Calculated properties

r2SCAN run on HfNbSn₂S₈, neutral S vacancy (site 5 of 8) in a sheet, 36 atoms/cell finished: DOS within ~0.4 eV of E_F = 0.255 states/eV per atom